Hf(OiPr)4 adsorbed on hydroxylated monoclinic HfO2(-111), with 2.3 terminal OH and 2.3 bridging OH per nm², coverage 0.57 per nm², intact / r2SCAN+rVV10 (remark: not checked against measurements; counts from the monomer, though the vapour can be largely dimers) / adsorption energy (negative if bound): -4.26 eV
quartz (SiO2) (space group P3_221), Cu interstitial defect (Cu_i), charge 0, spin 1/2, about C2 symmetry, nucleus: O with 2 Si at 1.60 to 1.71 Å, 2.5 Å from the atom with the most spin, mean of 2 alike / hybrid DFT (HSE06) (remark: this charge is never the stable one) / net p spin on the atom (in its PAW sphere): 0.112 electrons
reaction CH2CH(O)CHCH* + O* → CH2CH(O)CHC* + OH* on the Ir(111) surface / r2SCAN+rVV10//rev-vdW-DF2 (remark: the same calculation in rev-vdW-DF2 missed its lab check) / activation barrier from the separately adsorbed reactants: 1.29 eV
InGaZnO4 quenched into the amorphous state at 270 K ps⁻¹, In atom (bonded to 5 O; 2.79 Å from the defect) at interstitial H (charge -1; as a hydroxyl; nearest metals In at 2.7 Å, In at 2.8 Å, Ga at 3.2 Å, In at 3.5 Å and Zn at 3.5 Å) / LAK on r2SCAN geometries (remark: such values missed their lab check, which had only other elements; a learned potential made the glass; it may ionize in a larger cell; metals trap two of the electrons, and in HSE06 such forms are almost never as stable as charge +1) / quadrupole coupling C_Q of ¹¹⁵In: -170 MHz
the gas-phase reaction ZnMe(OCH2CF3) → ZnMe + OCH2CF3 / ωB97M(2)//PBE0-D3(BJ) (remark: not checked against measurements) / bond dissociation enthalpy at 298 K: 397.5 kJ/mol
C2H2(a) → CHC(a) + H(a) on the Mo(110) surface with a preadsorbed oxygen density of 10.7 atoms/nm², 1.12 nm² cell / harmonic transition-state theory on optB88-vdW//rev-vdW-DF2 (remark: the same calculation in rev-vdW-DF2 missed its lab check on clean surfaces' barriers; the layer has a lower arrangement that the search missed; the layer rearranges into a higher form than its reference, and a lower one may exist) / log10 of the forward rate constant in s⁻¹ (200 °C): -2.2 / log10 of the forward rate constant in s⁻¹ (300 °C): 0.5 / log10 of the forward rate constant in s⁻¹ (400 °C): 2.4
gaseous Te(SMe)2, name: bis(methanethiolato)tellurium / ωB97M-V//ωB97X-D3(BJ) (remark: not checked against measurements) / vertical ionization energy: 8.26 eV / adiabatic ionization energy: 7.91 eV / adiabatic electron affinity: 1.02 eV / anion vertical detachment energy: 2.30 eV
amorphous oxide with a metal composition of In:Ga:Zn = 1:2:1, In atom (bonded to 6 O; 3.78 Å from the defect) at an O vacancy holding one H (charge -1; as H on metal; the missing O was bonded to 3 In and 1 Ga; nearest metals Ga at 2.3 Å, In at 2.3 Å, In at 2.4 Å, In at 2.5 Å and Zn at 3.1 Å) / DFT (r2SCAN) (remark: not checked against measurements; a learned potential made the glass; it may ionize in a larger cell; metals trap two of the electrons, and in HSE06 such forms are almost never as stable as charge +1; includes a lasting rearrangement of the glass; without the cell's charged background, about 0.2 eV higher per unit of positive charge; with the core hole its sign may differ) / initial-state In 1s binding-energy shift (relative to its element's mean in the defect-free film): 0.12 eV / initial-state In 1s binding-energy shift (relative to the same atom without the defect): 0.43 eV
Y_Hf–V_O complex at the head-to-tail 90° (011) domain wall in orthorhombic Pca21 HfO2, a twin that exchanges b and c, by the operation (a,c,b), charge +1, defect at (0.5, 0, 0.5) and (0.25, -0.25, 0.75) of the non-polar parent's cell, 3-fold O site, one defect per 74 Å² of wall / r2SCAN on r2SCAN+rVV10 geometries (remark: not checked against measurements; the periodic cell distorts the wall's potential step; uncorrected for its images' field, which can attract the wall) / size of its energy difference between the two domains: 0.078 eV
As_Si substitutional defect at the coherent heterointerface of C54 TiSi2(001) and α-quartz SiO2(0001) (O-terminated), one solute atom per 0.59 nm², matched at 1:1 surface cells, rotated by 0.1°, SiO2 strained by -2.9% and -3.4%, with a the shortest axis and c the longest / DFT (PBEsol) (remark: not checked against measurements; an idealized interface, with no sites tried inside the SiO2) / segregation energy from a substitutional site in bulk TiSi2 (negative if bound) (most stable site): -0.44 eV
amorphous Si3N4 with 4.3 NH2 and 4.3 NH per nm², carrying the product of N-H* + RuCp2 → N-Ru(C5H5)* + CpH, reaction Ru(C5H5)* + H2 → RuH* + CpH, 1.16 nm² cell, gas at 10 Pa / transition-state theory on optB88-vdW//r2SCAN+rVV10 (remark: not checked against measurements; from a constrained structure, not a true saddle; its edge-sharing tetrahedra may be unusually reactive; one patch of a glass that a learned potential made; the reference surface relaxed to a lower form; the slab has a lower form; the surface rearranged as it relaxed; with estimated vibrations) / log10 of the rate constant of the reaction from the adsorbed state in s⁻¹ (250 °C): 5.3
gaseous AlH(NHtBu), name: (tert-butylamido)hydridoaluminium / binary-encounter-Bethe (BEB) theory on Hartree-Fock orbitals with an ωB97M-V threshold (remark: not checked against measurements) / total electron-impact ionization cross section at 50 eV: 15.7 Å² / total electron-impact ionization cross section at 70 eV: 16.4 Å² / total electron-impact ionization cross section at 100 eV: 15.8 Å² / total electron-impact ionization cross section at 200 eV: 12.3 Å² / total electron-impact ionization cross section at 500 eV: 7.09 Å² / total electron-impact ionization cross section at 1000 eV: 4.27 Å²
Si-Si bond cleavage in SiH2(OH)-SiH2OH (a cluster model of silicon) by HF2⁻ in aqueous solution, 3 further explicit waters, etchant at 1 mol/L, associative path / r2SCAN-D4/SMD//B3LYP-D4 (remark: this method missed its lab check; the change with temperature is unreliable) / log10 of the Eyring rate per bond in s⁻¹ (80 °C, 1 mol/L of etchant): 2.0
RuAl (space group Pm-3m), N trapped at a vacancy of Ru / DFT (r2SCAN) (remark: not checked against measurements) / log10 of the vacancies per host atom needed to trap half of the N (100 °C): -5.5 / log10 of the vacancies per host atom needed to trap half of the N (400 °C): -3.5 / log10 of the vacancies per host atom needed to trap half of the N (800 °C): -2.5
adsorption system of HBr on hydroxylated TiO2(001) (anatase), 4.7 terminal OH nm^-2, coverage 0.78 per nm², intact / r2SCAN+rVV10 (remark: the real surface's reconstruction is left out; at best metastable, as a reacted form is lower in r2SCAN+rVV10) / shortest hydrogen bond (Br-H···O, from the adsorbate's H to the acceptor): 1.68 Å / largest change in Br-H bond length on adsorption: 0.054 Å
Mo(NH2OH)(H2O)5³⁺ (aq), octahedral, quartet, ligand bound by 1 O on N, protonated at amine N; ligand, in any protonation state: hydroxylamine / B3LYP-D4/C-PCM with 12 explicit outer waters / mean bond length from Mo to the ligand's O on N: 2.065 Å / mean bond length from Mo to water: 2.150 Å / number of hydrogen bonds donated to the outer waters: 11 / number of hydrogen bonds accepted from the outer waters: 1
oxygen-deficient ferroelectric o-phase Hf0.75Zr0.25O2 (Pca2_1), uncompensated, O-site vacancy fraction 4.69%, stress-free, one quasi-random Hf24Zr8O61 cell, uniform polarization reversal with oxygen crossing the cation planes, through Pbcm / r2SCAN+rVV10 / volume per cation site (at the transition state): 32.07 Å³ / calculated band gap (at the transition state): 1.66 eV
water-induced Si–Si bond scission in the SiH(SiH3)F-SiH3 cluster model of silicon in aqueous solution, 3 further explicit waters, in pure water, an alternative to the lowest path found, associative path / ωB97M-V/SMD//B3LYP-D4 (remark: this method missed its lab check) / Gibbs energy barrier at 25 °C (largest rise from the reactants or any minimum reached first): 96.4 kJ/mol
O vacancy decorated with 2 F atoms near the (001) interface of monoclinic HfO2 on amorphous SiO2, 0.2 Å into the monoclinic HfO2 from interface 1 / TASK (remark: one site in one model; shallow levels aren't counted; includes a wider rearrangement of the stack) / stable charge with the Fermi level at the VBM of monoclinic HfO2: 0.00 e / stable charge with the Fermi level at the CBM of monoclinic HfO2: -2 e
the gas-phase ion-pair formation e⁻ + InMe2(vinyl) → InMe(vinyl)⁺ + CH3⁻ + e⁻ / r2SCAN-D4//ωB97X-D3(BJ) (remark: not checked against measurements) / thermochemical threshold energy at 0 K: 8.53 eV
the aqueous cleavage of the Y-O bond of Y(OH)2(H2O)-OSi(OH)3 (a cluster model of a silicate of Y) by H3PO4, 3 further explicit waters, etchant at 1 mol/L, a path on which the metal first binds the new group / ωB97M-V/C-PCM//B3LYP-D4 (remark: this method missed its lab check; in ωB97M-V/SMD it lies below a neighboring minimum, so is no barrier from that side; includes the metal's uptake of water; the metal may hold too few waters; forms with a further bridge, which can be much lower, were left out) / Gibbs energy of the third transition state relative to the separated reactants (Y-O breaks, 25 °C): -129.1 kJ/mol
gas-phase reaction BMe(NH2)2 → BMe(NH2) + NH2 / CCSD(T)//PBE0-D3(BJ) (remark: not checked against measurements) / bond dissociation enthalpy at 298 K: 528.4 kJ/mol
O-deficient, Gd-doped monoclinic Hf0.5Zr0.5O2 (P21/c), 12.5% of cation sites holding Gd and 3.12% of O sites empty for charge neutrality, clamped to the polar phase's (001) plane at -2% biaxial strain, in its own lowest orientation, one quasi-random Hf14Zr14Gd4O62 cell / r2SCAN+rVV10 / effective coordination number of O: 3.3 / mean bond length of O: 2.122 Å
amorphous oxide with a metal composition of In:Ga:Zn = 1:3:2, O atom (bonded to 1 In and 2 Ga; 3.95 Å from the defect) at an O vacancy (charge +2; the missing O was bonded to 2 In and 1 Ga; nearest metals Ga at 2.0 Å, Ga at 2.4 Å, In at 2.4 Å, In at 3.0 Å and Ga at 3.0 Å) / DFT (r2SCAN) (remark: such values missed their lab check; a learned potential made the glass; includes a lasting rearrangement of the glass) / quadrupole coupling C_Q of ¹⁷O: 4.73 MHz / field-gradient asymmetry η: 0.36